Simulation summary

| Compound | Symmetry | Case | Functional | Result |
|---|---|---|---|---|
| ordered Hf0.25Zr0.25Ti0.5GeSi | C2 | ε_[100] = -2.4%, uniaxial | DFT-PBEsol | longest Hf–neighbour distance in the first coordination sphere 2.891 angstrom; mean strain normal to the load axis 0.470 % |
| Ge6HfTa2 | C222 | biaxially strained by -2% in the (100) plane | DFT-r2SCAN | longest Hf–neighbour distance in the first coordination sphere 2.880 angstrom; lattice strain perpendicular to the (100) planes 0.905 % |
| ordered Zr0.5Hf0.5O2 | P2_1/c | ε_[001] = -2.25%, uniaxial | DFT-PBEsol | longest Hf–neighbour distance in the first coordination sphere 2.083 angstrom; mean strain normal to the load axis 0.812 % |
| HfPtSe4 | P2/m | +0.5% biaxial strain in the (100) plane | r2SCAN+D3(BJ) | longest Hf–neighbour distance in the first coordination sphere 2.670 angstrom; lattice strain perpendicular to the (100) planes -0.441 % |
| HfPtS4 | P2/m | biaxially strained by -0.75% in the (100) plane | r2SCAN+D3(BJ) | longest Hf–neighbour distance in the first coordination sphere 2.525 angstrom; lattice strain perpendicular to the (100) planes 0.638 % |
| HfTiN2 | Pmmn | at 3 GPa | DFT-PBE | longest Hf–neighbour distance in the first coordination sphere 2.231 angstrom; volumetric strain -1.119 % |
| ordered Hf0.25Zr0.25Ti0.5O2 | Pm | ε_[001] = +2%, uniaxial | DFT-PBE | longest Hf–neighbour distance in the first coordination sphere 2.161 angstrom; mean strain normal to the load axis -1.086 % |
| ordered Hf0.5Ti0.5IrSi2 | Pm | ε_[010] = -3%, uniaxial | DFT-r2SCAN | longest Hf–neighbour distance in the first coordination sphere 2.993 angstrom; mean strain normal to the load axis 0.991 % |
| CrB-type AlHf | - | P = 20 GPa | DFT-r2SCAN | longest Hf–neighbour distance in the first coordination sphere 3.147 angstrom; volumetric strain -11.74 % |
| HfNbO8Ti2 | Cm | biaxially strained by +1.6% in the (100) plane | DFT-PBEsol | longest Hf–neighbour distance in the first coordination sphere 2.265 angstrom; lattice strain perpendicular to the (100) planes -1.760 % |
| Hf3O8W | Cmmm | biaxially strained by -1% in the (001) plane | DFT-PBE | longest Hf–neighbour distance in the first coordination sphere 2.114 angstrom; lattice strain perpendicular to the (001) planes 0.904 % |
| HfN6Ti5 | P-1 | biaxially strained by +1.2% in the (100) plane | DFT-r2SCAN | longest Hf–neighbour distance in the first coordination sphere 2.199 angstrom; lattice strain perpendicular to the (100) planes -0.574 % |